DFT results

compound  symmetry  case  functional  density of states within about 0.4 eV of the Fermi level [states/eV per atom]
Sr2Zr2Sb2OF2  I4/mmm  -  DFT-PBEsol  0.287
HfNbInC  P-3m1, No. 164  V<sub>C</sub><sup>0</sup> defect (next to 6 Nb), 32-atom cell  DFT-PBEsol  0.519